First-principles data

Calculations on a P atom occupying a Te lattice site (P_Te) in In2Ag2Se3Te [C2] (on 1 of 4 sublattice sites) with DFT-HSE06 (remark: doubtful: it includes the strain energy of another functional's geometry) yield an energy of substitution of 1.75 eV.

Calculations on a Sn atom occupying an Al lattice site (Sn_Al) in AlIr2NbCa [I-4m2] (on 1 of 5 sublattice sites) with DFT-r2SCAN yield an energy of substitution of 1.03 eV.